crystal; space group; case; theory; remark; result; experimental value
RuTaO₄; Cmmm; -; GGA-PBEsol; -; "mass density 8.637 g/cm3; mean nearest-neighbor separation 1.997 Å; a-axis length 6.483 Å; unit-cell parameter b 6.596 Å; c-axis length 3.111 Å; mean distance between the tantalum site and the 6 closest atoms 2.003 Å"; -
ZnInAlS₄; I4̄; constrained to the ZnGaAlS₄ lattice; HSE06@PBE; -; calculated band gap 3.45 eV; -
Sn₂CdSeTe₂; P3m1; -; GGA-PBE; without LO-TO splitting; ω_max(Γ) 134 cm⁻¹; -
CoBr₂; -; two-dimensional crystal, uniaxial ε = +1.6% along the shortest lattice translation; WC; -; total magnetic moment per atom 0.98 μB per atom; -
AlSb; -; -; B3PW91; -; calculated band gap 2.28 eV; band gap = 1.6 eV (sphalerite, 298 K)
LaCuOS; P4/nmm; +3% uniaxial strain along [110], other dimensions held; GGA-PBEsol; -; static relative permittivity 24.2; -
MoN; P6₃/mmc; biaxially strained by -0.8% in the (0001) plane; GGA-PBEsol; without LO-TO splitting; ω_max(Γ) 623 cm⁻¹; -
Al₂PBr; R3̄m; -; r²SCAN; -; calculated band gap 0.00 eV; -
ZrNBr; -; sheet, +1% biaxial strain in its plane; HSE; -; calculated band gap 2.66 eV; -
Cd₆SSe₂Te₃; Cm; -; GGA-PBE; -; V/N 32.3 Å³/atom; -
CoAl5; P4/mmm; -; GGA-PBE; -; lowest optical-branch frequency at the BZ center (negative for an imaginary mode) 71.46 cm⁻¹; -
Sc₃InN₄; P2₁/m; -0.75% uniaxial deformation along [100]; SevenNet-l3i5+D3(BJ) (machine-learned potential); -; V/N 11.6 Å³/atom; -